{"compound": "rhombohedral B6Sb", "space_group": "R-3m", "method": "MACE-MPA-0 (machine-learned potential)", "lowest zone-centre optic mode frequency (negative when imaginary) [cm⁻¹]": 140.9}
{"compound": "rhombohedral AgBiS2", "space_group": "R-3m", "system": "+3.6% axial strain along [11-20] at fixed cross-section", "method": "PBEsol", "lowest zone-centre optic mode frequency (negative when imaginary) [cm⁻¹]": 51.45}
{"compound": "trigonal BaSi2", "space_group": "P-3m1", "system": "-3% biaxial strain in the (0001) plane", "method": "r2SCAN", "lowest zone-centre optic mode frequency (negative when imaginary) [cm⁻¹]": 139.4}
{"compound": "Pb2ZrTiS6", "space_group": "Amm2", "method": "PET-OMat-S (machine-learned potential)", "lowest zone-centre optic mode frequency (negative when imaginary) [cm⁻¹]": -32.20}
{"compound": "hexagonal LuH3O3", "space_group": "P63", "method": "PBEsol", "lowest zone-centre optic mode frequency (negative when imaginary) [cm⁻¹]": 111.2, "ε∞ (isotropic average)": 3.533, "isotropically averaged refractive index n(λ → ∞)": 1.880, "extraordinary minus ordinary refractive index": 0.065}
{"compound": "trigonal CSi3", "space_group": "P3m1", "system": "+1% axial strain along [0001] at fixed cross-section", "method": "PBE", "lowest zone-centre optic mode frequency (negative when imaginary) [cm⁻¹]": 140.1}
{"compound": "tetragonal ordered ZnS0.5Se0.5", "space_group": "P-4m2", "method": "r2SCAN", "lowest zone-centre optic mode frequency (negative when imaginary) [cm⁻¹]": 81.68, "ε∞ (isotropic average)": 5.907}
{"compound": "hexagonal LiCe2ZnIn2", "space_group": "P-6m2", "method": "PET-OMat-S (machine-learned potential)", "lowest zone-centre optic mode frequency (negative when imaginary) [cm⁻¹]": 53.15}
{"compound": "monoclinic TaPt7Si8", "space_group": "Pm", "method": "MACE-MPA-0 (machine-learned potential)", "lowest zone-centre optic mode frequency (negative when imaginary) [cm⁻¹]": 35.29}
{"compound": "alumotantite (AlTaO4)", "system": "(010) biaxial strain, ε = +1.6%", "method": "PBEsol", "lowest zone-centre optic mode frequency (negative when imaginary) [cm⁻¹]": 78.95}
{"compound": "tetragonal ZrGa3", "space_group": "I4/mmm", "method": "PBE", "remark": "doubtful", "lowest zone-centre optic mode frequency (negative when imaginary) [cm⁻¹]": 54.80}
{"compound": "rhombohedral Tl3AsO3", "space_group": "R3m", "method": "SevenNet-l3i5 (machine-learned potential)", "lowest zone-centre optic mode frequency (negative when imaginary) [cm⁻¹]": 21.83}